Task: estimate the DFT-r2SCAN result for ThMnNiGe2 [I-4m2].
Answer: magnetic moment 0.81 μB/atom

Task: estimate the DFT-PBE result for ErW2B2 [C2/c].
Answer: volume 15.0 Å³/atom

Q: What does r2SCAN+U give for Cs5Co3O8 [C2] (remark: the magnetic order is undecided)?
A: The largest atomic moment is 2.88 μB, the magnetisation is 0.20 T and the lead of parallel spins over the best other order is -237 meV per magnetic atom.

Q: What does DFT-r2SCAN give for Pb6As2S9 [P-3]?
A: The density is 6.00 g/cm³ and the cohesive energy is 3.36 eV/atom.

Task: estimate the r2SCAN+rVV10 result for AgIn3Sb2Te2 [Cm].
Answer: magnetic moment 0.00 μB/atom

Task: estimate the DFT-r2SCAN result for Zr2Re3Fe [P63/mmc].
Answer: formation energy -0.38 eV/atom

Task: estimate the DFT-r2SCAN result for Li3Mn2Sn2S8 [P2].
Answer: formation energy -0.92 eV/atom

Q: What does DFT-r2SCAN give for LaTc2C2 [I4/mmm] (non-spin-polarized)?
A: The density is 7.69 g/cm³, the cohesive energy is 6.36 eV/atom and the states at Fermi level is 0.84 per eV per atom.

Task: estimate the r2SCAN+U result for NaCrF4 [Fdd2].
Answer: largest atomic moment 2.33 μB, magnetisation 0.00 T and lead of parallel spins over the best other order -2 meV per magnetic atom

Q: What does DFT-r2SCAN give for HfMnP [Pnma]?
A: The self-consistent bound on the energy product in r2SCAN is 63 kJ/m³ and the magnetisation μ0M in r2SCAN is 0.56 T.

Task: estimate the DFT-r2SCAN result for ThScSi [P4/nmm].
Answer: magnetic moment 0.05 μB/atom

Task: estimate the DFT-PBE result for KAg2InSb2 [P21/m].
Answer: formation energy -0.14 eV/atom

Q: What does DFT-r2SCAN give for BaMnAs [P4/nmm]?
A: The formation energy is -0.87 eV/atom.

Task: estimate the DFT-r2SCAN result for SmAu4In [F-43m] (remark: 4f moments left out).
Answer: magnetic moment 0.00 μB/atom

Task: estimate the r2SCAN+U result for NiCoPt2O6 [R3].
Answer: density 9.52 g/cm³ and energy above competing phases 52 meV/atom

Q: What does HSEsol give for gamma-Sr2GeSe4?
A: The formation energy is -1.47 eV/atom.